a-In-Zn-O (cation ratio In:Zn = 1:5), hydroxyl's O at interstitial H (charge -1; with two electrons trapped on metals) by HSE06 on r²SCAN geometries (remark: such values missed their lab check; a learned potential made the glass; most sites may ionize in a larger cell; some sites include a lasting rearrangement of the glass; most sites are probably less stable than at charge +1) => size of the quadrupole coupling C_Q of ¹⁷O (mean over the 11 sites where it's bonded to 3 Zn) 5.13 MHz
a-InGaZnO (In:Ga:Zn = 1:3:2), O atom (of those within 4 Å) whose 1s level changes most at interstitial H (charge -1) by HSE06 on r²SCAN geometries (remark: such values missed their lab check; a learned potential made the glass; some sites aren't minima in HSE06; some sites include a lasting rearrangement of the glass; most sites probably have a lower form) => size of the quadrupole coupling C_Q of ¹⁷O (mean over 31 sites) 4.03 MHz, size of the quadrupole coupling C_Q of ¹⁷O (lowest of 31 sites) 1.58 MHz, size of the quadrupole coupling C_Q of ¹⁷O (highest of 31 sites) 6.58 MHz, scatter (1σ) of the size of the quadrupole coupling C_Q of ¹⁷O (over 31 sites) 1.41 MHz, size of the quadrupole coupling C_Q of ¹⁷O (mean over the 8 sites where it's bonded to 2 Ga and 1 Zn) 5.45 MHz, size of the quadrupole coupling C_Q of ¹⁷O (mean over the 3 sites where it's bonded to 2 Ga and 2 Zn) 2.91 MHz